DFT results

With DFT (PBEsol), we obtain for an orthorhombic silver indium sulfide(100) slab (3.5 Å thick film) an electron affinity of 3.85 eV.
Calculations on an ordered LiTe0.5S1.5(001) slab (P21/c) (7.7 Å thick film) with sX-LDA yield an electron affinity of 4.53 eV.
With WC, we obtain for the (110) surface of Sr2SnO4 (Cmce) (13.0 Å film) an electron affinity of 2.84 eV.
With r2SCAN meta-GGA, we obtain for an Al1 Ba2 P1 Si1(010) slab (P21/m) (17.3 Å thick film) an electron affinity of 2.60 eV.
Calculations on the (110) surface of magnesium zirconium nitride (MgZrN2) (I41/amd) (11.0 Å thick film) with r2SCAN meta-GGA yield an electron affinity of 2.73 eV.
With MS-PBEl, we obtain for an Al1 Ga1 S2 Se1(010) slab (Cm) (11.2 Å thick film) an electron affinity of 3.84 eV.
Calculations on the (100) surface of silver cadmium aluminum selenide (AgCd2AlSe4) (I-42m) (15.0 Å thick film) with DFT-LDA yield an electron affinity of 5.29 eV.
With r2SCAN+D3(BJ), we obtain for a sheet of Ga4Se3S (Pmc21) (2 layers) (remark: doubtful) an electron affinity of 3.83 eV.